[r2SCAN] Ta2PdS5 [C2/m]: elastic modulus c11 = 73.9 GPa, elastic modulus c12 = 30.4 GPa, elastic modulus c13 = 18.7 GPa, elastic modulus c22 = 218 GPa, elastic modulus c23 = 43.1 GPa, elastic modulus c33 = 177 GPa
[r2SCAN+rVV10] C2H4AgN5O5 [Cc]: elastic modulus c44 = 7.0 GPa, elastic modulus c55 = 11.5 GPa, elastic modulus c66 = 7.3 GPa, elastic modulus c15 = -6.1 GPa, elastic modulus c25 = -0.8 GPa, elastic modulus c35 = -0.6 GPa
[r2SCAN] Zr3Ni2Zn3 [P-62m]: elastic modulus c11 = 164 GPa, elastic modulus c12 = 94.1 GPa, elastic modulus c13 = 111 GPa, elastic modulus c33 = 156 GPa, elastic modulus c44 = 60.8 GPa
[r2SCAN+rVV10] C8H7Cl2N3S [P-1]: elastic modulus c45 = -1.4 GPa, elastic modulus c46 = -4.4 GPa, elastic modulus c56 = 0.3 GPa
[r2SCAN] SrAg2InS4 [I-42m]: elastic modulus c11 = 114 GPa, elastic modulus c12 = 61.0 GPa, elastic modulus c13 = 26.3 GPa, elastic modulus c33 = 69.3 GPa, elastic modulus c44 = 15.1 GPa, elastic modulus c66 = 23.6 GPa
[r2SCAN] BiAm3O3 [C2/m]: elastic modulus c44 = 35.9 GPa, elastic modulus c55 = 39.7 GPa, elastic modulus c66 = 35.1 GPa, elastic modulus c15 = 10.5 GPa, elastic modulus c25 = 2.1 GPa, elastic modulus c35 = -7.3 GPa
[r2SCAN] YbVO4 (ytterbium vanadate) [I41/amd]: elastic modulus c11 = 268 GPa, elastic modulus c12 = 50.7 GPa, elastic modulus c13 = 91.1 GPa, elastic modulus c33 = 323 GPa, elastic modulus c44 = 49.0 GPa, elastic modulus c66 = 17.7 GPa
[r2SCAN] La2NSeF [C2/m]: elastic modulus c44 = 48.3 GPa, elastic modulus c55 = 28.0 GPa, elastic modulus c66 = 12.9 GPa, elastic modulus c15 = 10.1 GPa, elastic modulus c25 = 5.0 GPa, elastic modulus c35 = 5.6 GPa
[r2SCAN+rVV10] La4Bi2N2Se [C2/m]: elastic modulus c44 = 39.1 GPa, elastic modulus c55 = 10.8 GPa, elastic modulus c66 = 33.3 GPa, elastic modulus c15 = 12.8 GPa, elastic modulus c25 = 5.6 GPa, elastic modulus c35 = 5.2 GPa
[r2SCAN] ZrFe6Ga6 [Immm]: elastic modulus c44 = 54.9 GPa, elastic modulus c55 = 87.3 GPa, elastic modulus c66 = 63.1 GPa
[r2SCAN] SrBiO3 [C2/c]: elastic modulus c44 = 49.9 GPa, elastic modulus c55 = 64.1 GPa, elastic modulus c66 = 50.6 GPa, elastic modulus c15 = 1.7 GPa, elastic modulus c25 = 13.4 GPa, elastic modulus c35 = 0.2 GPa
[r2SCAN] La2CuScS5 [Cmc21]: elastic modulus c11 = 167 GPa, elastic modulus c12 = 50.5 GPa, elastic modulus c13 = 54.8 GPa, elastic modulus c22 = 128 GPa, elastic modulus c23 = 55.9 GPa, elastic modulus c33 = 127 GPa